DFT results

With r2SCAN50, we obtain for NaCaSb in F$\bar{4}$3m, #216 a calculated smallest direct gap of 4.382 eV and a median photon energy of the optical transitions of 6.378 eV.